Formula	Case	Method	Shortest C–Sc bond length between adsorbate and surface [angstrom]	Longest Al-C bond length in the adsorbate [angstrom]
Al(CH₃)₃ adsorbed on the mixed aluminum/scandium-terminated (111) face of Al₃Sc already covered with 5.2 iodine atoms per square nanometer	cell cross-section 1.16 nm^2	rev-vdW-DF2	2.73	2.01